First-principles data

Within PBEsol, HfZr3Mo2Si4 (space group Amm2) (+2% biaxial strain in the (001) plane) is found to have a D(E) averaged from about 0.2 eV below to about 0.2 eV above E<sub>F</sub> of 0.378 states/eV per atom, a strain-induced change in total energy of 13.62 meV/atom and a half-trace of the in-plane stress tensor (compression negative) of 6.297 GPa.
MoCuAl2 (space group P4/mmm) (-1.2% biaxial strain in the (100) plane) was studied in r²SCAN, where its D(E) averaged from about 0.2 eV below to about 0.2 eV above E<sub>F</sub> equals 0.621 states/eV per atom, its average band velocity magnitude at E<sub>F</sub> equals 3.429 10⁵ m/s, its strain-induced change in total energy equals 2.337 meV/atom and its half-trace of the in-plane stress tensor (compression negative) equals -2.454 GPa.
In5N3As2 (space group I4/mmm) was studied in LDA, where its D(E) averaged from about 0.2 eV below to about 0.2 eV above E<sub>F</sub> equals 0.428 states/eV per atom.
Zn<sub>2</sub>AuYGe (space group I4mm) (on the lattice of CaAuZn2Ge) was studied in PBEsol, where its D(E) averaged from about 0.2 eV below to about 0.2 eV above E<sub>F</sub> equals 0.369 states/eV per atom.
Ru<sub>2</sub>MoTi (space group P4/mmm) (+1.6% biaxial strain in the (100) plane, other dimensions held) was studied in TPSS (remark: doubtful: the average over energy may be far from the value at the Fermi level itself, and can even change the other way), where its D(E) averaged from about 0.2 eV below to about 0.2 eV above E<sub>F</sub> equals 0.775 states/eV per atom.
Cd<sub>2</sub>Os<sub>2</sub>LaC (space group P4/mmm) was studied in HSE06, where its D(E) averaged from about 0.2 eV below to about 0.2 eV above E<sub>F</sub> equals 0.490 states/eV per atom, its Voigt–Reuss–Hill shear modulus equals 83.66 GPa, its VRH-averaged elastic modulus E equals 213.4 GPa, its C11 equals 342.0 GPa, its C12 equals 97.52 GPa and its C13 equals 100.4 GPa.
Zr<sub>4</sub>BN<sub>3</sub> (space group Pm-3m) (at 8 GPa) was studied in HSE06, where its D(E) averaged from about 0.2 eV below to about 0.2 eV above E<sub>F</sub> equals 0.266 states/eV per atom.
Ti3SSe3Te2 (space group P3m1) (on the lattice of Hf3SSe3Te2) was studied in LDA (remark: doubtful: the average over energy may be far from the value at the Fermi level itself, and can even change the other way), where its D(E) averaged from about 0.2 eV below to about 0.2 eV above E<sub>F</sub> equals 0.411 states/eV per atom.
Within PBEsol+D3(BJ), indium monobismuthide (space group P4/nmm) (+1.5% biaxial strain in the (100) plane) is found to have a D(E) averaged from about 0.2 eV below to about 0.2 eV above E<sub>F</sub> of 0.282 states/eV per atom and an average band velocity magnitude at E<sub>F</sub> of 6.612 10⁵ m/s.
PbHgCu<sub>2</sub>Se<sub>2</sub>Te<sub>2</sub> (space group C2) (-2% uniaxial strain along [001]) was studied in r²SCAN, where its D(E) averaged from about 0.2 eV below to about 0.2 eV above E<sub>F</sub> equals 0.247 states/eV per atom, its strain-induced change in total energy equals 1.058 meV/atom and its uniaxial stress (+ tensile, − compressive) equals -0.575 GPa.
Within HSE06, PtCo<sub>3</sub>Fe (space group P2<sub>1</sub>/m) (at 4 GPa) is found to have a D(E) averaged from about 0.2 eV below to about 0.2 eV above E<sub>F</sub> of 0.262 states/eV per atom, a near-E<sub>F</sub> spin polarization of -29.81 % and a largest on-site spin moment of 3.402 Bohr magnetons.
Within TASK, CdNbI<sub>4</sub> (space group C2/m) (remark: doubtful: a missing or small moment may come from starting with too little spin, or none) is found to have a D(E) averaged from about 0.2 eV below to about 0.2 eV above E<sub>F</sub> of 0.758 states/eV per atom.
Within r²SCAN+SOC, BaPt2As (space group I-42d) is found to have a D(E) averaged from about 0.2 eV below to about 0.2 eV above E<sub>F</sub> of 0.312 states/eV per atom.
Within r²SCAN, C15 ZrFe2 (space group Fd-3m) is found to have a D(E) averaged from about 0.2 eV below to about 0.2 eV above E<sub>F</sub> of 0.580 states/eV per atom, a near-E<sub>F</sub> spin polarization of 5.01 % and a largest on-site spin moment of 2.440 Bohr magnetons. In experiments on ZrFe2 (Fd-3m), the ordered moment is 1.56 μB (MgCu2 type, for Fe).
CuRuMg<sub>2</sub> (space group P4/mmm) (+1% biaxial strain in the (110) plane) was studied in HISS, where its D(E) averaged from about 0.2 eV below to about 0.2 eV above E<sub>F</sub> equals 0.306 states/eV per atom, its average band velocity magnitude at E<sub>F</sub> equals 6.077 10⁵ m/s, its strain-induced change in total energy equals 1.736 meV/atom and its half-trace of the in-plane stress tensor (compression negative) equals 1.832 GPa.
Al<sub>4</sub>Cu<sub>2</sub>Ag (space group R-3m) (on the lattice of AgCu2Sn4) was studied in PBEsol, where its D(E) averaged from about 0.2 eV below to about 0.2 eV above E<sub>F</sub> equals 0.400 states/eV per atom, its C11 equals 53.02 GPa, its C12 equals -3.46 GPa, its C13 equals -11.82 GPa, its C33 equals 60.57 GPa and its C44 equals -7.54 GPa.